Relaxed structures from a DFT study of Li on Al's site next to Sc on Al's site in AlN (P63mc)

They can include metastable forms, forms that only their symmetry keeps from distorting, and reference structures, such as a clean host or a free molecule. Many lattices were held, and may come from another functional. Learned potentials proposed many of the starting structures, and made any amorphous part.

A supercell with the defect (78 Al, 1 Li, 80 N and 1 Sc atoms, net moment 2 μB), relaxed in HSE06:
160
Lattice="-12.4285 0 0 6.2142 -5.3817 9.9579 -1.5536 13.4542 0" pbc="T T T"
Al -12.437 1.843 0.003
Al -3.112 1.799 0.006
Al -7.755 4.496 0.007
Al -4.664 4.477 0.003
Al -1.563 4.497 0.002
Al -3.124 7.149 0.016
Al -12.431 7.172 0.006
Al -9.309 7.161 0.008
Al -6.211 7.173 0.007
Al -10.843 9.836 0.003
Al -7.763 9.863 0.003
Al -4.675 9.858 0.021
Al -6.227 12.564 0.017
N -7.766 -0.898 1.9
N -4.666 -0.893 1.911
N -1.568 -0.894 1.903
N -9.32 1.797 1.896
N -6.215 1.79 1.896
N -3.11 1.796 1.903
N -0.004 1.801 1.902
N -10.878 4.483 1.895
N -7.763 4.49 1.915
N -4.66 4.483 1.903
N -1.556 4.485 1.901
N -9.314 7.169 1.915
N -6.211 7.175 1.908
N -3.113 7.164 1.912
N -0.001 7.172 1.901
N -1.56 9.848 1.903
N -10.873 9.861 1.901
N -7.764 9.867 1.903
N -4.665 9.865 1.914
N -10.882 -0.901 1.957
Al -10.877 0.897 2.488
Al -7.77 0.896 2.485
Al -4.661 0.899 2.494
Al -1.555 0.897 2.487
Al -9.326 3.587 2.478
Al -6.208 3.581 2.481
Al -3.105 3.588 2.491
Al -0.002 3.591 2.492
Al -10.878 6.274 2.48
Al -7.754 6.284 2.502
Al -4.664 6.275 2.506
Al -1.554 6.277 2.493
Al -9.319 8.974 2.482
Al -6.215 8.968 2.505
Al -3.11 8.963 2.496
Al -0.002 8.969 2.488
Al -10.877 11.661 2.491
Al -7.77 11.663 2.494
Al -4.666 11.663 2.496
Al -1.565 11.653 2.483
N -9.315 -1.795 4.394
N -6.214 -1.786 4.391
N -3.108 -1.786 4.39
N -0.009 -1.799 4.391
N -7.768 0.902 4.389
N -4.659 0.902 4.394
N -1.552 0.9 4.389
N 1.552 0.905 4.392
N -9.327 3.589 4.379
N -6.208 3.583 4.379
N -3.102 3.587 4.389
N 0.001 3.591 4.393
N -7.753 6.286 4.426
N -4.658 6.275 4.401
N -1.546 6.276 4.387
N 1.553 6.273 4.378
N -9.32 8.977 4.379
N -6.214 8.975 4.401
N -3.105 8.969 4.39
N 0.004 8.969 4.391
Al -7.766 4.479 4.918
Al -9.323 7.181 4.918
Al -7.769 -0.893 4.979
Al -4.659 -0.894 4.98
Al -1.552 -0.895 4.978
Al 1.55 -0.898 4.958
Al -9.324 1.793 4.974
Al -6.213 1.792 4.978
Al -3.103 1.793 4.979
Al 0 1.795 4.977
Al -4.655 4.48 4.974
Al -1.552 4.486 4.98
Al 1.552 4.484 4.977
Al -3.098 7.177 4.976
Al 0.002 7.176 4.975
Al -7.768 9.875 4.973
Al -4.653 9.875 4.977
Al -1.553 9.865 4.98
Al 1.555 9.869 4.977
Al -6.19 7.191 5.055
N -7.777 4.247 6.817
N 2.905 7.286 6.815
N -6.219 -3.565 6.865
N 0.009 -3.587 6.88
N 3.105 -3.577 6.879
N -3.075 -3.547 6.866
N -7.77 -0.889 6.879
N -4.656 -0.891 6.881
N -1.543 -0.885 6.878
N 1.551 -0.9 6.869
N -6.209 1.784 6.881
N -3.101 1.791 6.88
N 0.001 1.794 6.879
N 3.097 1.779 6.875
N -4.646 4.468 6.867
N -1.549 4.483 6.882
N 1.547 4.478 6.883
N -6.099 7.246 6.918
N -3.062 7.182 6.864
N 0.001 7.176 6.873
Li -7.694 6.319 7.408
Al -4.612 6.276 7.437
Al -6.189 9.02 7.436
Al -6.212 -1.776 7.468
Al -3.092 -1.775 7.471
Al 0.001 -1.795 7.464
Al 3.103 -1.78 7.465
Al -7.771 0.9 7.472
Al -4.649 0.895 7.473
Al -1.548 0.898 7.472
Al 1.543 0.883 7.467
Al 3.046 3.547 7.511
Al -6.155 3.563 7.501
Al -3.095 3.582 7.473
Al -0.01 3.578 7.475
Al 1.501 6.244 7.512
Al -1.547 6.277 7.475
Al -3.104 8.972 7.46
Al 0.003 8.971 7.47
Al 3.117 9.036 7.499
N -4.664 -4.305 9.316
N -4.517 6.189 9.317
N 4.469 6.165 9.339
N -1.556 -4.486 9.366
N 1.555 -4.483 9.371
N 4.662 -4.479 9.382
N -6.231 -1.755 9.366
N -3.089 -1.755 9.373
N 0 -1.797 9.371
N 3.105 -1.791 9.368
N -4.658 0.905 9.374
N -1.543 0.897 9.374
N 1.544 0.881 9.368
N 4.653 0.906 9.372
N 3.065 3.541 9.386
N -6.213 3.587 9.382
N -3.086 3.557 9.374
N -0.002 3.58 9.372
N -1.531 6.274 9.372
N 1.504 6.267 9.386
Sc -6.258 7.154 9.793
Al -0.002 -3.59 9.953
Al -3.095 -3.548 9.95
Al -4.661 -0.891 9.953
Al 4.614 4.447 9.953
Al -3.077 7.167 9.955
Al 3.058 7.156 9.953
